Computed values

| crystal | system | functional | remark | ⁶⁷Zn quadrupolar coupling constant C_Q [MHz] | EFG asymmetry parameter η |
|---|---|---|---|---|---|
| InGaZnO4 in the amorphous phase | Zn atom (bonded to 4 O at 1.89 to 2.01 Å) (the lower in coupling of 2 such), defect-free, quenched sample 6 | r²SCAN | such values missed their lab check; a learned potential made the glass | -21.5 | 0.69 |